Crystal; Space group; Functional; Remark; Result
HgZn3Te4; I-42m; PET-OMAD-S+D3(BJ) (machine-learned potential); -; bulk modulus K 51 GPa
Sr2Mg2ZnAu3Ga4; Cm; MS-B86bl; doubtful; density of states within about 0.4 eV of the Fermi energy 0.334 states/eV per atom
Y2ZrN3; P-3m1; HSE06 hybrid DFT; -; theoretical E_gap 0.00 eV
Ba5Mg; Cmmm; r2SCAN meta-GGA; -; bulk modulus K 10 GPa